Computed values

Calculations on TiAl3 (001) grown on cubic CdS (100) with r2SCAN+rVV10 (remark: this method failed a lab check: work of separation) yield a W_sep of 2.25 J m⁻².